Calculated properties

ferroelectric LiTaO3 (R3c), +2% uniaxial strain along [1-100], other dimensions held | HSE06+BSE | binding energy of the lowest zero-momentum exciton 0.520 eV | real part of the complex refractive index at 589 nm with excitonic effects 2.291 [experiment: unstrained LiTaO3 (R3c): refractive index = 2.18 (at 633 nm, zero field)]
RuIrNi₃Al₅ (#2), P1̄ ordered phase, 67% dissimilar pairs | DFT (r2SCAN) | ΔEf -0.59 eV/atom